orthorhombic CdSr2Si (Amm2)
functional: DFT (r2SCAN)
remark: doubtful
λ: 0.303
average distance an electron travels between collisions at room temperature: 4.226 nm

orthorhombic HfZr2C3 (Immm)
functional: DFT (r2SCAN)
λ: 0.195
average distance an electron travels between collisions at room temperature: 21.18 nm

orthorhombic Nb2N (Pnnm)
functional: DFT (r2SCAN)
λ: 0.552
average distance an electron travels between collisions at room temperature: 5.128 nm

BaAuSn (Imm2)
functional: DFT (r2SCAN)
λ: 0.292
average distance an electron travels between collisions at room temperature: 13.00 nm

Ti2GeSi (Amm2)
functional: DFT (PBEsol)
λ: 0.218
average distance an electron travels between collisions at room temperature: 8.494 nm

ZrAl (Pnma)
functional: DFT (r2SCAN)
λ: 0.409
average distance an electron travels between collisions at room temperature: 5.264 nm

TaP (Pnma)
functional: DFT (PBEsol)
λ: 0.316
average distance an electron travels between collisions at room temperature: 6.433 nm

tetragonal CuCaO2 (P4/mmm), under biaxial strain of +1.6% in the (110) plane, other dimensions fixed
functional: DFT (r2SCAN)
λ: 0.126
average distance an electron travels between collisions at room temperature: 27.47 nm

orthorhombic TaBe (Cmcm)
functional: DFT (PBEsol)
λ: 0.589
average distance an electron travels between collisions at room temperature: 3.607 nm

monoclinic W5Ti3 (C2)
functional: DFT (r2SCAN)
λ: 0.496
average distance an electron travels between collisions at room temperature: 4.678 nm

orthorhombic NbWC2 (Amm2)
functional: DFT (r2SCAN)
λ: 0.739
average distance an electron travels between collisions at room temperature: 3.030 nm

Ir7Al (Fm-3m)
functional: DFT (r2SCAN)
λ: 0.422
average distance an electron travels between collisions at room temperature: 7.767 nm

orthorhombic AlAuMg (Cmcm)
functional: DFT (PBEsol)
λ: 0.475
average distance an electron travels between collisions at room temperature: 10.90 nm

L12 Ni3Si
functional: DFT (PBEsol)
remark: doubtful
λ: 0.108
average distance an electron travels between collisions at room temperature: 10.90 nm

orthorhombic Al2ZnNiIr2Zr3 (Amm2), with the lattice vectors of Ti3Ir2NiZnAl2
functional: DFT (r2SCAN)
remark: doubtful
λ: 0.589

hexagonal Al5Mo (P-62m)
functional: DFT (r2SCAN)
remark: doubtful: two programs disagree under PBEsol
λ: 0.497

BaCaZnCd (F-43m)
functional: DFT (PBEsol)
remark: doubtful
λ: 0.663

orthorhombic Al4NiRhRu2 (Pmm2), -1% [100] uniaxial strain
functional: DFT (PBEsol)
λ: 0.097
average distance an electron travels between collisions at room temperature: 34.61 nm

hexagonal Ti2Hf (P6/mmm)
functional: DFT (PBEsol)
remark: doubtful: two programs disagree under PBEsol
λ: 0.489

tetragonal IrSc2 (I4/mmm)
functional: DFT (PBEsol)
remark: doubtful
λ: 0.448

Pt2Mo-type VNi2 (Immm)
functional: DFT (PBEsol)
λ: 0.361
average distance an electron travels between collisions at room temperature: 5.650 nm

orthorhombic ordered Ta0.5Nb0.5W2 (Cmm2)
functional: DFT (r2SCAN)
λ: 0.325
average distance an electron travels between collisions at room temperature: 13.80 nm

Hf2ZrN (Immm), on the lattice of Hf2TiN
functional: DFT (r2SCAN)
λ: 0.443
average distance an electron travels between collisions at room temperature: 5.183 nm

TiSi2-type TiGe2
functional: DFT (PBEsol)
λ: 0.267
average distance an electron travels between collisions at room temperature: 11.68 nm